Computed values

Q: What does r2SCAN+U give for Zn2CoO4 (space group P4122)?
A: The average spin moment ms per Co site including the moments it induces is 1 Bohr magnetons.

Task: estimate the r2SCAN result for La5In (space group Cmmm).
Answer: reflectance at 450 nm 67 %, reflectance at 550 nm 72 %, reflectance at 633 nm 72 % and reflectance at 650 nm 72 %

Task: estimate the r2SCAN+rVV10 result for Cs2Se3S2 (space group C2/m).
Answer: calculated band gap 0.0 eV

Q: What does r2SCAN give for V3PN (space group Cmcm)?
A: The PDOS(EF) of vanadium 3d orbitals per eV per atom of V is 0.94, the PDOS(EF) of phosphorus 3p orbitals per eV per atom of P is 0.11 and the PDOS(EF) of nitrogen 2p orbitals per eV per atom of N is 0.072.

Task: estimate the r2SCAN result for La4Zn3In (space group R-3m).
Answer: avg. Bader charge (La) 1.13 e, avg. Bader charge (Zn) -1.08 e and avg. Bader charge (In) -1.29 e

Q: What does r2SCAN give for CaHfTaIr2 (space group I-4m2)?
A: The 5d-projected electron count per Hf site in the occupied bands is 3.1, the mean energy of the filled hafnium 5d states measured from the Fermi level is -2.71 eV, the 5d-projected electron count per Ta site in the occupied bands is 4.0, the mean energy of the filled tantalum 5d states measured from the Fermi level is -2.58 eV, the 5d-projected electron count per Ir site in the occupied bands is 8.0 and the mean energy of the filled iridium 5d states measured from the Fermi level is -3.36 eV.

Q: What does r2SCAN shifted to the HSE06 gap + spin-orbit coupling give for UO2Cl2 (space group Pnma)?
A: The index of refraction along a at a wavelength of 589 nm is 1.97, the index of refraction for b-polarized light (589 nm) is 2.25 and the refractive index along the c axis at 589 nm is 1.98.

Task: estimate the r2SCAN result for Sc3Rh4Sn (space group R-3m).
Answer: EFG Vzz (Sn) 0.43 ×10²¹ V/m² and EFG asymmetry parameter η at the Sn site 0.00

Q: What does r2SCAN shifted to the HSE06 gap give for CaAs2O6 (space group P-31m)?
A: The direct absorption onset at α = 1 μm⁻¹ is 6.03 eV, the calculated offset of the absorption onset above the band gap is 0.31 eV, the direct absorption onset at α = 10 μm⁻¹ is 6.53 eV, the linear absorption coefficient (direct transitions, 589 nm) is 0.00 per μm and the theoretical maximum power conversion efficiency of a 0.5 μm thick solar cell from direct absorption is 0.0 %.

Q: What does r2SCAN give for Sr2CePuO6 (space group P21/c)?
A: The energy above the ground-state hull is 24 meV per atom, the cohesive energy is 6.17 eV per atom, the density ρ is 6.88 g/cm^3 and the formation energy E_f calculated with spin–orbit coupling (SOC) is -3.408 eV per atom.

Task: estimate the r2SCAN+rVV10 result for PuCl2F2 (space group Cmmm).
Answer: average Bader volume of Pu 17.8 Å3, average Bader volume of Cl 28.4 Å3 and average Bader volume of F 16.5 Å3

Q: What does r2SCAN+rVV10 give for Rb2TlAg2Br7 (space group I4/mmm)?
A: The nearest-neighbour Ag–Br distance is 2.65 Å, the nearest-neighbour Rb–Br distance is 3.38 Å and the nearest-neighbour Tl–Br distance is 3.62 Å.